Task: estimate the PET-MAD-S 1.6 (machine-learned potential) result for ZrRhAl2 (space group P4/mmm) (remark: without LO-TO splitting).
Answer: highest zone-center phonon frequency 356 cm⁻¹

Task: estimate the PET-OMAD-S (machine-learned potential) result for V2MoP3 (space group R32).
Answer: volume 13.3 Å³ per atom

Q: What does HSE06 give for CoCu2In2 (space group P3m1) (at p = 16 GPa)?
A: The density of states within about 0.2 eV of the Fermi level is 0.221 states/eV per atom, the spin polarisation near the Fermi level is -5.92 % and the largest spin moment on one atom is 1.792 μB.

Q: What does LDA give for B7NSb6 (space group R3)?
A: The volume is 15.3 Å³ per atom.